Simulation summary

compound & space group & system & functional & remark & result \\
\hline
Ga$_{2}$NP & R3m & - & rSCAN & - & D(E) averaged from about 0.4 eV below to about 0.4 eV above E$_{F}$ 0.066 states/eV per atom \\
VNbTaN$_{3}$ & P3 & neutral Vac$_\text{Nb}$ center, 36-atom cell, from the pure elements & PBEsol & - & formation enthalpy 4.56 eV \\
Ta$_{3}$Br$_{8}$ & P$\bar{3}$m1 & - & PBE+D3(BJ) & doubtful & D(E) averaged from about 0.4 eV below to about 0.4 eV above E$_{F}$ 0.248 states/eV per atom \\
BP & - & (110) film, about 11 Å thick, with Sb for the outermost P & vdW-DF-C09 & - & work function φ 4.07 eV \\